MgZnO2 (space group P-6m2); HSE06+BSE; 589 nm refractive index with excitonic contributions included: 1.991
SrLi4As2 (space group No. 166); r²SCAN; effective mass of electrons: 0.41 m0
ordered Zr0.5Ti0.5Se2 (space group No. 10); HSEsol; calculated E_g: 0.35 eV
MoNb3S5Se3 (space group No. 156); r2SCAN+D3(BJ); electronic density of states near the Fermi level (within about 0.4 eV): 0.537 states/eV per atom
ordered ZnSe0.75Te0.25 (space group No. 156); PET-MAD-S 1.6 (machine-learned potential); bulk modulus: 56 GPa
Sc2S2Te (space group No. 71); r²SCAN; heat of formation: -1.94 eV/atom
BaPbSe2 (space group P4/mmm); WC; mean atomic volume: 32.2 Å3/atom
Mg6Se2TeS3 (space group No. 1); PBEsol; bulk modulus: 50 GPa